Computed values

Ti3Pd3Ge2Si [P-62m, hexagonal] was studied in HSEsol, where its calculated band-gap energy equals 0.00 eV.